Simulation summary

Calculations on SrSbAsO6 [P-31c] with TASK (remark: doubtful) yield a hole effective mass (harmonic mean over directions) of 4.945 m_e.
With TASK, we obtain for AlRbS2 [P42/m] a hole effective mass (harmonic mean over directions) of 1.695 m_e and a median ħω of optical transitions of 9.447 eV.
With TASK, we obtain for C20H14S2 [P21/c] (at 4 GPa) a hole effective mass (harmonic mean over directions) of 1.727 m_e.
With GGA-PBEsol, we obtain for HfAc2N2S2 [I4/mmm] (+1.5% uniaxial strain along [001]) a hole effective mass (harmonic mean over directions) of 0.342 m_e, an E_strain of 2.099 meV per atom and a uniaxial tensile stress (negative in compression) of 2.289 GPa.
With TASK, we obtain for Al2MoSbO8 [Cmmm] (remark: not the ground state) a hole effective mass (harmonic mean over directions) of 1.434 m_e and a largest atomic spin magnetic moment of 0.976 Bohr magnetons.
Calculations on BiCaSe2Br [C2/m] with r²SCAN yield a hole effective mass (harmonic mean over directions) of 1.776 m_e.
With r²SCAN+D3(BJ)-ATM, we obtain for ordered Rb0.5Li0.5AgSe [C2/m] a hole effective mass (harmonic mean over directions) of 0.655 m_e.
With r²SCAN, we obtain for ordered In0.125Al0.875As0.875P0.125 [Cm] (-1.5% biaxial strain in the (100) plane) a hole effective mass (harmonic mean over directions) of 0.310 m_e, an E_strain of 5.700 meV per atom and a mean in-plane stress σ∥ (positive = tensile) of -2.668 GPa.
Calculations on ordered TaNiAl0.5In0.5 [P-4m2] with r²SCAN+rVV10 (remark: doubtful) yield a hole effective mass (harmonic mean over directions) of 0.164 m_e.
Calculations on CO2 [Pbcn] (at 0.5 GPa) with HSE06+D3 (remark: doubtful) yield a hole effective mass (harmonic mean over directions) of 3.093 m_e.
Calculations on Ga2Te5 [I4/m] (+2% uniaxial strain along [100]) with LDA (remark: doubtful) yield a hole effective mass (harmonic mean over directions) of 0.471 m_e.
Calculations on ZrPbO3 [Amm2] (-1.5% uniaxial strain along [001]) with r²SCAN+SOC yield a hole effective mass (harmonic mean over directions) of 0.605 m_e, an E_strain of 1.479 meV per atom and a uniaxial tensile stress (negative in compression) of -2.163 GPa.
Calculations on ordered In0.6Al0.4P0.2Sb0.8 [C2] (-1.5% biaxial strain in the (001) plane) with SCAN yield a hole effective mass (harmonic mean over directions) of 0.122 m_e.
With GGA-PBEsol, we obtain for CdAg2S2 [P21/c] (remark: doubtful: the gap is so narrow that the bands may be inverted) a hole effective mass (harmonic mean over directions) of 0.201 m_e.
Calculations on NbTaCd4O9 [P3c1] with BEEF-vdW yield a hole effective mass (harmonic mean over directions) of 2.059 m_e.
With GGA-PBEsol, we obtain for Cd3Hg2Zn3S8 [P3m1] a hole effective mass (harmonic mean over directions) of 0.272 m_e.